Calculated properties

Co in P63/mmc, freestanding 1.7-nm-thick (10-10)-oriented thin film, 16 atomic layers, both faces Co-terminated and cut 0.71 Å above the next layer by DFT-PBEsol => highest atom-resolved magnetic moment 1.76 μ_B, min. on-site moment μ_min (negative if antiparallel to μ_max) 1.56 μ_B, sum of local magnetic moments per 16-atom cell 25.72 μ_B
clean monoclinic WO3(001) surface, band of the antisymmetric Mo-O stretch of O bonded to Mo and W (mixed with the W-O stretch of O bonded to Mo and W; one mode per cell) at the reacting site after the step MoO2Cl2 → MoO2Cl* + Cl*, 1.1 nm² cell by DFT-PBEsol (remark: not checked against measurements; the product may have lower forms; less sure, as it couples to atoms that were held) => IR intensity per cell with the field normal to the surface 92 km/mol
gas-phase reaction Hf(CH3O)(MeCp)2(CH3) + SiH3OSiOSiH3 → Hf(Si(CH3)(OSiH3)2)(CH3O)(MeCp)2, second reactant: a molecular model of a twofold Si, which is a silylene; surface modeled: silica by ωB97M-V//ωB97X-D3(BJ) (remark: not checked against measurements) => 298 K reaction enthalpy -173.0 kJ/mol, reaction free energy ΔG at 100 °C and 1 bar -97.1 kJ/mol, reaction free energy ΔG at 200 °C and 1 bar -75.9 kJ/mol, reaction free energy ΔG at 300 °C and 1 bar -54.7 kJ/mol, reaction free energy ΔG at 400 °C and 1 bar -33.5 kJ/mol
rutile SnO2 in P42/mnm, complex of a Ga dopant on a Sn site and a Ga dopant on a Sn site, charge -1, spin 1/2, about Cs symmetry, nucleus: Sn with 6 O at 2.06 to 2.08 Å, 4.68 Å from the atom with the most spin by DD-PBE0 on HSE06 geometries (remark: the isotropic part lacks core polarization) => isotropic component of the tin-119 hyperfine tensor 18.2 MHz, anisotropic ¹¹⁹Sn hyperfine coupling constant b (A∥ = a + 2b) 0.51 MHz
argutite (GeO2), Pd dopant on a Ge site by r²SCAN with HSE06 band edges (remark: such peaks were too low in GaN) => PL peak position for radiative hole capture by the -1 charge state 2.36 eV
gas-phase dissociative ionization e⁻ + Ir(acac) → Ir⁺ + acac + 2 e⁻, acac: acetylacetonato by CCSD(T)//ωB97X-D3(BJ) (remark: not checked against measurements; a large triples correction; includes a large, rough spin-orbit shift; a ground state's spin is unsure) => thermodynamic threshold (T = 0 K) 11.97 eV
amorphous Ga-Zn oxide (Ga:Zn = 1:2), O atom (neighbours Ga at 1.84 Å (which has 4 O), Zn at 1.89 Å (4 O), Zn at 1.92 Å (4 O); H at 2.26 Å; 2.26 Å from the defect) at interstitial H (charge -1; as H on metal; nearest metals Ga at 1.5 Å, Ga at 2.6 Å, Zn at 2.9 Å, Zn at 3.0 Å and Ga at 3.1 Å) by HSE06 ΔSCF on r²SCAN geometries (remark: not checked against measurements; a learned potential made the glass; usually not the lowest form at this charge; includes a lasting rearrangement of the glass; without the cell's charged background, about 0.2 eV higher per unit of positive charge) => oxygen 1s core-level binding energy minus its mean value in the film without defects -0.48 eV
V_O near the a-ZrO2/a-Al2O3 interface, 3.2 Å into the amorphous ZrO2 from interface 1, at a site bonded to 3 Zr by TASK (remark: one site in one model; a lower structure may be missing; the same calculation in HSE06 missed its lab check) => effective correlation energy U_eff at charge state +1 -0.08 eV
amorphous InGaZnO4, O atom (bonded to 1 In and 3 Zn; 3.47 Å from the defect) at an O vacancy holding one H (charge -1; as H on metal; the missing O was bonded to 2 Ga and 1 Zn; nearest metals Ga at 1.4 Å, Zn at 1.9 Å, Ga at 2.3 Å, Ga at 3.0 Å and Zn at 3.4 Å) by LAK on r²SCAN geometries (remark: such values missed their lab check; a learned potential made the glass; it may ionize in a larger cell; metals trap two of the electrons, and in HSE06 such forms are almost never as stable as charge +1) => ¹⁷O C_Q -2.72 MHz
w-ZnS:Cd with Cd at 33.3% of cation sites, stress-free, one quasi-random Zn32Cd16S48 cell, single domain by DFT-HSE06 (remark: not checked against measurements) => e33 0.25 C/m², e31 -0.16 C/m², e15 -0.12 C/m², e31,f -0.25 C/m²
RuSi in Pm-3m, Mo interstitial defect by RPBE on r²SCAN geometries (remark: not checked against measurements; it pushes an atom of Ru off its site) => solution energy of Mo relative to bulk Mo 7.14 eV
product-side complex on the gas-phase abstraction pathway from Si(OCH3)4 + F to Si(OCH2)(OCH3)3 + HF, doublet by PW6B95-D3(BJ)//ωB97X-D3(BJ) (remark: not checked against measurements) => 298 K enthalpy referenced to the isolated reactants -191.2 kJ/mol